We ran TASK on r2SCAN geometries on Sb-doped diamond (Fd-3m) with [Sb] = 1.4×10²¹ cm⁻³ (0.781 at.% on C sites) (periodic array of neutral dopants, at the undoped r2SCAN lattice, no spin-orbit coupling) (remark: not checked against measurements) and found that its number of free electrons per dopant is 1. We ran LAK with a full core hole on r2SCAN geometries on an O atom (neighbours Ga at 1.86 Å (which has 4 O), Ga at 1.90 Å (5 O), In at 2.28 Å (6 O), In at 2.45 Å (6 O)) in amorphous In-Ga-O with In:Ga = 2:1 (defect-free, quenched sample 2, 1 eV broadening, energy scale calibrated to ZnO's measured peak) (remark: not checked against measurements; a learned potential made the glass) and found that its peak cross-section of the O K-edge absorption (1st of 2 peaks) is 1.20 Mb and its peak cross-section of the O K-edge absorption (2nd of 2 peaks) is 0.93 Mb. When Ti on B's site in BN [F-43m] (charge 0, spin 1/2, about D2d symmetry, nucleus: B with 4 N at 1.56 Å, 3.62 Å from the atom with the most spin, mean of 2 alike) is calculated with r2SCAN on HSE06 geometries, the quadrupole coupling eQVzz/h of ¹¹B is -0.05 MHz and the net spin on the atom (in its Voronoi cell) is 0.000 electrons. When a free-standing 1.78 nm thick (001) film of TiSi2 [Cmcm] (10 atomic layers, 300 K, current along [1-10]) is calculated with RPBE on rescaled r2SCAN geometries (remark: not checked against measurements), the ballistic conductance per width (Fermi level shifted by -0.2 eV) is 5.80 G₀/nm, the ballistic conductance per width (Fermi level shifted by -0.1 eV) is 4.35 G₀/nm, the ballistic conductance per width (Fermi level shifted by +0.1 eV) is 2.89 G₀/nm and the ballistic conductance per width (Fermi level shifted by +0.2 eV) is 3.82 G₀/nm. We ran HSE06 on r2SCAN geometries on an O atom (bonded to 2 Ga and 2 Zn at 1.92 to 2.11 Å) in amorphous Ga-Zn-O with Ga:Zn = 1:1 (defect-free, quenched sample 6) (remark: such values missed their lab check; a learned potential made the glass) and found that its quadrupole coupling C_Q of ¹⁷O is 2.01 MHz. We ran rev-vdW-DF2 on the band of the bend of OH bonded to Ga (the higher in wavenumber of 2 such; one mode per cell) at the reacting site before the step O-H* + SiMe3(NMe2) → O-SiMe3* + HNMe2 on amorphous InGaZnO$_{4}$ with 6.9 OH/nm² (1.2 nm² cell) (remark: such values missed their lab check in r2SCAN+rVV10; one small patch, and a learned potential made the glass) and found that its harmonic wavenumber is 872 cm-1. We ran optB88-vdW//rev-vdW-DF2 on the elementary step Cu(dmap)2* → Cu(CH$_{3}$N(CH$_{3}$)CH$_{2}$C(CH$_{3}$)O)(dmap)* + H* over Al-terminated θ-phase CuAl$_{2}$(001) carrying 2.7 C$_{2}$H$_{5}$ nm⁻² (1.83 nm² cell, dmap: 1-dimethylamino-2-propoxide) (remark: the same calculation in rev-vdW-DF2 missed its lab check on clean surfaces' barriers; further bonds break past the saddle) and found that its energy of the transition state relative to the gas-phase reactant is -3.58 eV. When an ordered monolayer of the carboxylic acid C13H23F3O2 (R-COOH → RCOO* + ½ H2, R = 12,12,12-trifluorododecyl) on unmodified rhodium (111) (4.6 molecules per nm², 2 per cell) is calculated with rev-vdW-DF2, the number of gauche bonds in the tails is 0 per cell, the mean number of bonds to the surface is 2 per molecule and the mean bond length from the molecule's O to the surface's Rh is 2.08 Å. When BP (F-43m) with Ge on 1.56% of the P sites (6.7×10²⁰ cm⁻³) (periodic array of neutral dopants, at the undoped r2SCAN lattice, no spin-orbit coupling) is calculated with HSE06 on r2SCAN geometries (remark: this method missed its lab check), the optical effective mass (undoped host with as many holes in rigid bands) is 0.398 m_e and the unscreened plasma energy (undoped host with as many holes in rigid bands) is 1.52 eV. When the NH$_{3}$⁺ + W(CO)$_{3}$ + 2e⁻ fragmentation channel of gas-phase W(CO)$_{3}$(NH$_{3}$) under electron impact is calculated with CCSD(T)//ωB97X-D3(BJ) (remark: not checked against measurements), the thermochemical threshold energy at 0 K is 11.75 eV. When N-site-doped GaN (P63mc, [As]/([As]+[N]) = 6.25%, N_As = 2.7×10²¹ cm⁻³) (periodic array of neutral dopants, at the undoped r2SCAN lattice, no spin-orbit coupling) is calculated with LAK on r2SCAN geometries (remark: not checked against measurements; the valence band edge is ill-defined), the theoretical mean energy of the lowest impurity band in the gap (above the valence band edge) is 0.19 eV, the theoretical bottom of the lowest impurity band in the gap (above the valence band edge) is -0.08 eV, the theoretical top of the lowest impurity band in the gap (above the valence band edge) is 1.18 eV, the filling of the lowest impurity band in the gap is 100 %, the share on As of the lowest impurity band in the gap is 26 % and the share on As's neighbors of the lowest impurity band in the gap is 20 %. We ran RPBE//rev-vdW-DF2 on the reaction Co(acac)2* → Co(CH3C(O)CHC(CH2)O)(acac)* + H* on Si-terminated CoSi2(111) precovered with 16.1 Si per nm² (1.49 nm² cell, acac: acetylacetonate) (remark: the reactant is unbound in this method, so this means little) and found that its activation barrier from the adsorbed reactant is 1.02 eV. When Ni(PF$_{3}$)$_{4}$/NiSi(010) (Ni/Si-terminated, axis convention b < a < c) is calculated with rev-vdW-DF2 (remark: this method missed its lab check on binding energies; the surface itself rearranges), the harmonic free energy of adsorption at 10 Pa (200 °C) is 0.86 eV, the harmonic free energy of adsorption at 10 Pa (300 °C) is 1.12 eV and the harmonic free energy of adsorption at 10 Pa (400 °C) is 1.37 eV. When interstitial H in amorphous Sn-Zn-O with an Sn/Zn atomic ratio of 1/2 (Fermi level at the conduction band minimum, against ½H2) is calculated with HSE06 (relaxed in HSE06) (remark: a learned potential made the glass; not checked against measurements; some of its traps are shallow in r2SCAN, and may ionise in a larger cell), the standard deviation over sites of the formation energy (charge -1) is 0.44 eV and the standard deviation over sites of the formation energy (charge -1, counting only the hydride at -1) is 0.40 eV. When an In atom (bonded to 5 O at 2.01 to 2.33 Å; 4.0 Å from the defect's centre; 0.7 Å into the amorphous SiO2 from the interface) at an O vacancy with added N (charge +5; 2.1 Å into the amorphous InGaZnO4 from the interface) in a stack of amorphous SiO2 on amorphous InGaZnO4 is calculated with r2SCAN ΔSCF on HSE06 geometries (remark: atoms' shifts narrowly missed their lab check; one small model of the interface; includes a wider rearrangement of the stack; an unsure alignment; atoms move off their sites; the passivant doesn't stay bonded at the defect; a final state kept from drawing electrons into an empty level), the core-level In 3d binding-energy shift (relative to the same atom without the defect) is 2.20 eV. When an O vacancy near the interface of monoclinic HfO2(001) on amorphous SiO2 (6.0 Å into the amorphous SiO2 from interface 1, total charge 0, reaction: Si-Si + HCl → Si-Cl + H-Si) is calculated with r2SCAN+rVV10 (remark: one path at one site in one model; the reactants have a lower arrangement; not checked against measurements), the forward barrier is 1.16 eV and the reaction energy (final less initial state) is -0.77 eV.